{"compound": "Cd4Zn3SeTe6", "space_group": "Cm", "method": "HSE06@PBE", "calculated bandgap [eV]": 1.56}
{"compound": "half-Heusler SnPtTi", "space_group": "F-43m", "system": "(001) plane strained biaxially by +1.5%", "method": "HSE06", "calculated bandgap [eV]": 1.26}
{"compound": "Ta2LuLaS8", "space_group": "Cm", "system": "in the LaScTa2S8 lattice", "method": "r2SCAN+rVV10", "calculated bandgap [eV]": 0.75}
{"compound": "α-PdTi", "system": "under uniaxial strain of +1.5% in the [010] direction", "method": "r²SCAN", "calculated bandgap [eV]": 0.00}
{"compound": "ordered In0.5Ga0.5Te", "space_group": "P-6m2", "system": "under biaxial strain of +1.6% in the (0001) plane, other dimensions fixed", "method": "r2SCANh", "calculated bandgap [eV]": 0.81}
{"compound": "chromium(III) telluride", "space_group": "R-3", "system": "under uniaxial strain of +2.4% in the [0001] direction", "method": "PBEsol", "calculated bandgap [eV]": 0.00}
{"compound": "ordered Si0.5Ge0.5", "space_group": "P-6m2", "method": "PBE", "remark": "doubtful: the gap is so narrow that the bands may be crossed or inverted", "calculated bandgap [eV]": 0.09, "experiment": "Si0.5Ge0.5 (alloy, amorphous): optical gap = 1.43 eV (film, hydrogenated a-Si,Ge:H, about 50 at.% Ge, magnetron sputtered, Tauc plot)"}
{"compound": "VHf2TaC2", "space_group": "Cm", "method": "r²SCAN", "calculated bandgap [eV]": 0.00}